| formula | case | method | remark | total cross section for ionization by electron impact at 10 eV [Å²] | total cross section for ionization by electron impact at 12 eV [Å²] | total cross section for ionization by electron impact at 15 eV [Å²] | total cross section for ionization by electron impact at 20 eV [Å²] | total cross section for ionization by electron impact at 30 eV [Å²] | total cross section for ionization by electron impact at 50 eV [Å²] |
|---|---|---|---|---|---|---|---|---|---|
| gaseous GaCl(NMe2) | name: chloro(dimethylamido)gallium | binary-encounter-Bethe (BEB) theory on G0W0 levels//ωB97X-D3(BJ) | not checked against measurements | 0.315 | 0.918 | 2.64 | 6.03 | 10.7 | 14.3 |
| gaseous Ge(O)Me | name: methyloxogermanium | binary-encounter-Bethe (BEB) theory on G0W0 levels//ωB97X-D3(BJ) | not checked against measurements | 0.0728 | 0.468 | 1.39 | 3.31 | 5.92 | 8.00 |
| gaseous Si(NMe2)3(OEt) | name: tris(dimethylamino)(ethoxy)silane | binary-encounter-Bethe (BEB) theory on G0W0 levels//ωB97X-D3(BJ) | not checked against measurements | 0.749 | 1.91 | 5.11 | 13.1 | 24.9 | 34.7 |
| gaseous iBu | name: isobutyl radical | binary-encounter-Bethe (BEB) theory on G0W0 levels//ωB97X-D3(BJ) | not checked against measurements | 0.152 | 0.345 | 1.42 | 4.10 | 8.08 | 11.2 |